First-principles data

1. HfZrMoZn in F-43m, neutral interstitial H, 32-atom cell, from the pure elements: HSE06 (remark: doubtful: it includes the strain energy of another functional's geometry) formation energy -0.44 eV
2. Y3Si2 in P4/mbm: LDA formation energy per atom -0.79 eV atom⁻¹
3. 12H polytype of cadmium iodide in P-3m1, isolated sheet, 1 layer: N12 ionization energy 6.10 eV
4. ZrHf2Se6 in P-31m: SevenNet-0+D3(BJ) (machine-learned potential) bulk modulus K 36 GPa
5. HfTaSe2Te2 in P2/m: r2SCAN+rVV10+SOC (remark: doubtful: it includes the strain energy of another functional's geometry) formation energy per atom -0.93 eV atom⁻¹
6. Sb2S2Te in R-3m, isolated sheet, 2 layers: HSE06+D3 ionization energy 6.16 eV
7. silver thioarsenate in Pmn21, substitutional vanadium impurity at the Ag site (site 2 of 2), 1 in 12: r²SCAN substitution energy -1.57 eV
8. Ti5Mn4Co in P4/mmm, neutral vacant Ti site (site 2 of 3), 40-atom cell: GGA-PBEsol DOS within ~0.4 eV of EF 0.988 states/eV per atom, spin polarization near the Fermi level -32.64 %, net magnetic moment of the simulation cell (spin only) 12.14 μB, highest spin magnetic moment among all atomic sites 1.616 μB